Crystal; Space group; Method; Result
Ni1 Pd1 Si1; #189; r2SCAN; "NN Ni–Si separation 2.31 angstrom; NN Pd–Si separation 2.44 angstrom"
ZrAl3-type Pd3Tl; -; r2SCAN; "nearest-neighbour spacing d(Pd–Pd) 2.82 angstrom; NN Pd–Tl separation 2.83 angstrom"
Sr2CaTeO6; Fm-3m; r2SCAN; "NN Te–O separation 1.91 angstrom; NN Ca–O separation 2.21 angstrom; NN Sr–O separation 2.92 angstrom"
vaterite-type thulium borate; #15; r2SCAN; "NN B–O separation 1.44 angstrom; NN Tm–O separation 2.19 angstrom"
As2 Ba4 S1; #227; r2SCAN+rVV10; "NN Ba–S separation 3.13 angstrom; NN Ba–As separation 3.25 angstrom"
Br4 Ge2 Hg1; #8; r2SCAN+rVV10; "NN Ge–Br separation 2.44 angstrom; NN Hg–Ge separation 2.77 angstrom"
PdInTiTe3; P21/m; r2SCAN+rVV10; "NN Pd–Te separation 2.64 angstrom; NN Ti–Te separation 2.74 angstrom; NN In–Te separation 3.20 angstrom"
Br6 Pb1 Rb1 Sm1; #163; r2SCAN+rVV10; "NN Sm–Br separation 2.86 angstrom; NN Pb–Br separation 3.02 angstrom; NN Rb–Br separation 3.38 angstrom"
PdPtAg2; R3m; r2SCAN; "nearest-neighbour spacing d(Ag–Ag) 2.80 angstrom; nearest-neighbour spacing d(Pd–Pd) 2.80 angstrom; nearest-neighbour spacing d(Pt–Pt) 2.80 angstrom"
As1 N3 Th3; #148; r2SCAN; "NN Th–N separation 2.37 angstrom; NN Th–As separation 3.11 angstrom"
B2 Mg1 O16 S4; #15; r2SCAN; "NN S–O separation 1.42 angstrom; NN B–O separation 1.45 angstrom; NN Mg–O separation 2.03 angstrom"
Al1 La2 Zn5; #63; r2SCAN; "nearest-neighbour spacing d(Zn–Zn) 2.55 angstrom; NN Zn–Al separation 2.56 angstrom; NN La–Zn separation 3.14 angstrom"
Co7 Hf1; #123; r2SCAN; "nearest-neighbour spacing d(Co–Co) 2.41 angstrom; NN Hf–Co separation 2.58 angstrom"
Au2 Ba1 Si1 Sn1; #129; r2SCAN; "NN Au–Si separation 2.49 angstrom; NN Au–Sn separation 2.92 angstrom; NN Ba–Au separation 3.47 angstrom"
Ca1 Cl6 Na1 Ti1; #15; r2SCAN+U+rVV10; "NN Ti–Cl separation 2.43 angstrom; NN Ca–Cl separation 2.70 angstrom; NN Na–Cl separation 2.79 angstrom"
Sr2ScInTe5; Cmc21; r2SCAN+rVV10; "NN In–Te separation 2.71 angstrom; NN Sc–Te separation 2.86 angstrom; NN Sr–Te separation 3.34 angstrom"